Calculated properties

compound & symmetry & method & sizes of spin moments (with spin-orbit coupling, Ir) [μB] & net spin moment (with spin-orbit coupling) [μB per formula unit] \\
\hline
Ni12IrZn3 & P4/mmm, No. 123 & r²SCAN & 0.71 & 6.84 \\